crystal; symmetry; case; theory; remark; static dielectric constant ε_0
K2Ag2ThS4; C2/m; -; PBEsol; -; 12.1
monoclinic B5P2AsBi2; C2; under 5 GPa; r²SCAN; -; 12.3
hexagonal yttrium fluoroselenide; P-6m2; -; r2SCAN+D3(BJ); -; 16.3
PbB2SnO6; R-3; -; r²SCAN; -; 14.4
rhombohedral CdLa2SiO6; R-3; -; PBEsol; -; 26.8
Cs3KAu2AsP; Pm; -1% biaxial strain in the (001) plane; r²SCAN; doubtful; 12.7
monoclinic K2HfF4Cl2; C2/m; -; r²SCAN; -; 7.0
rhombohedral Mg2STe; R3m; +3% [1-100]/[0001] shear strain; r²SCAN; -; 7.2